{"formula": "(110) In₅NiRh₄ surface", "sg": "P4/mmm", "case": "8.8 Å thick film", "xc": "hybrid DFT (HSE06)", "E_vac − EF [eV]": 4.47}
{"formula": "(001) Ni₅Fe₂ surface", "sg": "C2/c", "case": "12.7 Å thick film", "xc": "HSE12s", "net magnetic moment μ [μB per atom]": 1.61}
{"formula": "2H-tin disulfide", "case": "Rh_{Sn} defect, substituted fraction x = 1/9", "xc": "r²SCAN+D3(BJ)", "cell length a [Å]": 3.657, "c [Å]": 5.718, "mean dopant-site bond length (CN = 6) [Å]": 2.388, "change in cell volume per atom [%]": -4.048}
{"formula": "BiTl₂YS₄", "sg": "P2/m", "case": "Sn_{Bi} defect, substituted fraction x = 1/4", "xc": "PET-OMAD-S (machine-learned potential)", "energy of substitution [eV]": 0.18}
{"formula": "GaZr₄B", "sg": "P4/mcc", "xc": "DFT-PBEsol", "E_form [eV atom⁻¹]": -0.42}
{"formula": "RhMnBaP₂", "sg": "I4̄m2", "xc": "DFT (r2SCAN)", "compression modulus [GPa]": 93}
{"formula": "Ag5Cu4", "sg": "Fmmm", "xc": "hybrid DFT (HSE06)", "remark": "doubtful: it includes the strain energy of another functional's geometry", "E_form [eV atom⁻¹]": 0.04}
{"formula": "(101̄0) alpha-uranium trioxide surface", "sg": "P3̄m1", "case": "9.8 Å thick film", "xc": "N12-SX", "IP [eV]": 8.29}
{"formula": "BiAuSr", "sg": "P6₃/mmc", "case": "Vac_{Au}⁰ defect, simulation box of 24 atoms", "xc": "DFT-PBEsol", "calculated HOMO-LUMO gap [eV]": 0.000}
{"formula": "Eu2Ca4Sn5Pb3", "sg": "C2", "xc": "DFT-PBEsol", "density of states N(E) averaged over approximately EF ± 0.4 eV [states/eV per atom]": 1.171, "degree of spin polarisation around EF [%]": 60.69, "largest on-site spin moment [μB]": 6.869, "energy relative to the composition-weighted average of EuCa₂Sn₄ and EuCa₂Pb₄ in their Immm forms [meV/atom]": 6.837}
{"formula": "In₇P₃As₄", "sg": "R3m", "xc": "DFT (r2SCAN)", "cell length a [Å]": 4.258, "c [Å]": 73.00}
{"formula": "(010) Cd₂MgO₃ surface", "sg": "Cc", "case": "5.2 Å thick film", "xc": "HISS", "EA [eV]": 3.47}
{"formula": "(010) InSrClBr₂ surface", "sg": "P2₁/m", "case": "9.4 Å thick film", "xc": "HSE12+SOC", "remark": "doubtful: it includes the strain energy of another functional's geometry", "surface energy per unit area [J/m²]": 0.16}
{"formula": "ordered Hf₀.₂Ti₀.₈C", "sg": "C2/m", "case": "Vac_{Ti}⁰ defect (site 2 of 2), 30-atom supercell, referenced to the pure elements", "xc": "DFT (r2SCAN)", "formation energy [eV]": 9.35}
{"formula": "Cr2AlC", "sg": "R-3m", "case": "(11-20) surface, 7.0 Å film", "xc": "DFT (LDA)", "density of states N(E) averaged over approximately EF ± 0.2 eV [states/eV per atom]": 0.850, "degree of spin polarisation around EF [%]": 19.70, "largest on-site spin moment [μB]": 2.783}
{"formula": "ordered Al₀.₁₂₅In₀.₆₂₅Ga₀.₂₅Te₀.₂₅Se₀.₇₅", "sg": "Pm", "xc": "r²SCAN+D3(BJ)", "hole conductivity effective mass (directional harmonic mean) [m_e]": 0.270}
{"formula": "Zn₅Ni₃La₂", "sg": "P4̄m2", "case": "Vac_{Ni}⁰ defect (5-fold site), simulation box of 30 atoms", "xc": "DFT-PBEsol", "density of states N(E) averaged over approximately EF ± 0.4 eV [states/eV per atom]": 0.643}
{"formula": "SnAu₄Ca₃", "sg": "R3̄m", "xc": "MS0", "density of states N(E) averaged over approximately EF ± 0.4 eV [states/eV per atom]": 0.376}
{"formula": "(001) Au₃Sc surface", "sg": "Pmmn", "case": "14.9 Å thick film", "xc": "TM", "surface energy per unit area [J/m²]": 1.42}
{"formula": "(010) ordered Ge₀.₅Si₀.₅O₂ surface", "sg": "Cmmm", "case": "15.3 Å thick film", "xc": "DFT-PBEsol", "surface energy per unit area [J/m²]": 1.17}
{"formula": "PdSrSb", "sg": "P6̄m2", "xc": "DFT (r2SCAN)", "density of states N(E) averaged over approximately EF ± 0.2 eV [states/eV per atom]": 0.504, "mean carrier speed at the Fermi energy [10⁵ m/s]": 6.092}
{"formula": "(100) Ni₂SrSb₂ surface", "sg": "P4/nmm", "case": "8.9 Å thick film", "xc": "DFT (r2SCAN)", "surface energy per unit area [J/m²]": 0.73}
{"formula": "MnSn2O2Cl2", "sg": "C2/m", "xc": "r²SCAN+rVV10", "remark": "not the ground state", "cell volume per atom [Å^3/atom]": 20.0}
{"formula": "GaBa", "sg": "R3̄m", "case": "Gaᵢ⁰ defect, barium-rich, 28 atoms/cell", "xc": "r²SCAN+rVV10", "remark": "doubtful", "formation energy [eV]": 1.19}
{"formula": "wollastonite-type calcium metagermanate", "case": "S_{O} defect (site 8 of 9), substituted fraction x = 1/18", "xc": "hybrid DFT (HSE06)", "cell length a [Å]": 7.432, "b [Å]": 7.642, "c [Å]": 8.151, "mean dopant-site bond length (CN = 2) [Å]": 2.220, "change in cell volume per atom [%]": 1.961}
{"formula": "Pt₂Nb₃Ti₄", "case": "(101̄0) surface slab, film thickness ~8 Å, plane indexed on the ordered lattice", "xc": "hybrid DFT (HSE06)", "calculated band-gap energy [eV]": 0.00}
{"formula": "Bi₂La₈AsP₃Te₂", "sg": "C2/m", "xc": "r²SCAN+SOC", "remark": "doubtful: it includes the strain energy of another functional's geometry", "E_form [eV atom⁻¹]": -1.73}
{"formula": "GaAs (gallium arsenide)", "case": "Mo_{Ga} defect, substituted fraction x = 1/16", "xc": "DFT (r2SCAN)", "energy of substitution [eV]": 2.79}
{"formula": "VTi₂ScO₆", "sg": "R3", "xc": "DFT (r2SCAN)", "remark": "doubtful: the cells may be in different spin or electronic states, so their differences needn't come from the stated change", "density of states N(E) averaged over approximately EF ± 0.4 eV [states/eV per atom]": 0.456, "degree of spin polarisation around EF [%]": 62.81}
{"formula": "Gd2Au2Sn", "sg": "P4/mbm", "xc": "WC", "calculated band-gap energy [eV]": 0.00}
{"formula": "VSe (vanadium monoselenide)", "sg": "Cmcm", "case": "Mo_{V} defect, substituted fraction x = 1/16", "xc": "DFT (r2SCAN)", "energy of substitution [eV]": 2.48}
{"formula": "Pt8Ag", "sg": "P-31m", "xc": "r²SCAN+SOC", "density of states N(E) averaged over approximately EF ± 0.2 eV [states/eV per atom]": 1.299}